Simulation summary

r2SCAN+rVV10 run on Tl2ReBr6 (space group I4/m) finished: ΔHf = -0.73 eV per atom
r2SCAN+rVV10 run on ZnMnGa4Se8 (space group P-4) finished: net spin moment = 0.00 μB/atom
r2SCAN meta-GGA run on Zn2Ni3MnO8 (space group R-3m) finished: net spin moment = 0.50 μB/atom
HSE06 hybrid DFT run on PbHgF3 (space group P-3m1) finished: calculated lowest direct bandgap = 4.20 eV, crystal density = 7.97 g cm⁻³, ΔE vs. competing phases = 17 meV per atom